Simulation summary

Calculations on Ba2AgO6I (Fm-3m) with HSE06 yield a computed band gap E_g of 1.1 eV. With LDA, we obtain for NaCuI2 (P4/mmm, #123) a bulk modulus of 39 GPa. With PW91, we obtain for InGaPAs (P3m1, #156) a softest optical mode frequency at q = 0 (negative if unstable) of 53.86 cm^-1. Calculations on InGa2As3 (Imm2) (at 1.5 GPa) with LDA yield a computed band gap E_g of 0.2 eV. Calculations on ordered Zr0.5Ti0.5N (P-6m2, #187) with TPSS yield a N(E) within ~0.2 eV of E_F of 0.289 states/eV per atom and an average band velocity magnitude at E_F of 4.169 10⁵ m/s. Calculations on ordered Hf0.25Zr0.75O2 (P-4m2, #115) (+6.75% shear strain between [001] and [110]) with MACE-MPA-0 (machine-learned potential) yield an energy difference ΔE with respect to the unstrained lattice of -1.112 meV/atom and a shear stress τ of 0.259 GPa. With GFN1-xTB (tight binding), we obtain for ordered Sn0.125Si0.875C (Pm, #6) (+2.25% shear strain between [010] and [001]) a computed minimum direct band gap of 2.138 eV. Calculations on Ir2Cu (I4/mcm, #140) (-1% biaxial strain in the (001) plane) with PBEsol yield a unit cell dimension a of 6.056 Å, a unit-cell parameter c of 4.366 Å, a density ρ of 18.59 g/cm3, an average nearest-neighbour interatomic distance of 2.394 Å, a shortest Ir–neighbor distance in the first coordination shell of 2.500 Å and a maximum first-shell bond length around iridium of 2.818 Å. Calculations on GeSb2S2Te2 (Imm2, #44) with PET-OMat-S (machine-learned potential) yield a softest optical mode frequency at q = 0 (negative if unstable) of -138.8 cm^-1. With PBEsol, we obtain for TaW3Si3Ge (Pmm2, #25) a mean atomic volume of 15 Å³ per atom. Calculations on Co4TiAl3 (Im-3m, #229) with r2SCAN yield a computed band gap E_g of 0.0 eV. Calculations on Cd6S3Se2Te (P31m, #157) with PBE0@PBE yield a computed minimum direct band gap of 2.015 eV. Calculations on YScIn2O6 (R3, #146) with MACE-MPA-0 (machine-learned potential) yield a second-order elastic constant C44 of 61.25 GPa, an isotropic Poisson ratio (VRH) of 0.321, a longitudinal sound velocity v_l (polycrystalline) of 6.396 km s⁻¹, a shear sound speed (polycrystalline) of 3.284 km s⁻¹ and a Debye temperature from elastic constants of 461.5 K. With rev-vdW-DF2, we obtain for ScGe2SbTe5 (P3m1, #156) (+0.5% biaxial strain in the (0001) plane) an electron band mass of 0.26 m_0. With LDA, we obtain for a sheet of V2O5 a conduction band minimum below the vacuum level of 7.1 eV. Calculations on InB2N3 (Fmm2, #42) (on the lattice of GaB2N3) with r2SCAN+rVV10 yield a direction-averaged hole mass m_h (harmonic mean) of 1.044 m_0. With MACE-MPA-0 (machine-learned potential), we obtain for hcp Ni (P63/mmc) a Hill-averaged shear modulus G_H of 83.71 GPa, an isotropic Young's modulus in the Voigt–Reuss–Hill (VRH) scheme of 220.9 GPa, a second-order elastic constant C11 of 331.7 GPa, a second-order elastic constant C12 of 166.6 GPa, a second-order elastic constant C13 of 118.0 GPa and a second-order elastic constant C33 of 364.7 GPa. In the lab, Ni (Fm-3m) shows a shear modulus of 77 GPa (annealed) and a Young's modulus of 200 GPa (annealed). With PBE, we obtain for TaPtGe (P4/nmm, #129) a N(E) within ~0.2 eV of E_F of 0.675 states/eV per atom. With RPBE, we obtain for ordered In0.5Al0.5N (Cm, #8) (-1.5% uniaxial strain along [100]) a mean atomic volume of 13 Å³ per atom. Calculations on ordered InP0.2Sb0.8 (R3m, #160) with rSCAN (remark: doubtful) yield a N(E) within ~0.2 eV of E_F of 0.035 states/eV per atom. With PBE, we obtain for CsGaOS (Pmm2, #25) (on the lattice of CsInOS) an average nearest-neighbour interatomic distance of 2.364 Å and a ⟨d_NN⟩ (Ga site, 2-fold coordination) of 2.058 Å. Calculations on Pt2Mo-type VNi2 (-3% uniaxial strain along [010]) with optB88-vdW yield a N(E) within ~0.2 eV of E_F of 0.865 states/eV per atom and an average band velocity magnitude at E_F of 3.345 10⁵ m/s. Calculations on L10 NiFe (P4/mmm) (started as Cmmm) with PBEsol (remark: doubtful: it includes the strain energy of another functional's geometry) yield a structural energy difference relative to the P4mm form of -24.73 meV/atom. Calculations on CaMgH4 (P21/m, #11) (-0.75% biaxial strain in the (010) plane) with PBEsol yield a computed band gap E_g of 2.1 eV.